First-principles data

amorphous InGaZnO4 (cooled at 3 K/ps), Zn atom (bonded to 5 O; 3.99 Å from the defect) at an O vacancy (charge 0; the missing O was bonded to 1 In, 1 Ga and 1 Zn; nearest metals Ga at 1.5 Å, Zn at 1.8 Å, In at 1.8 Å, In at 3.4 Å and Zn at 3.4 Å)
functional: HSE06 on r²SCAN geometries
remark: such values missed their lab check; a learned potential made the glass
⁶⁷Zn quadrupole coupling constant (C_Q): 18.7 MHz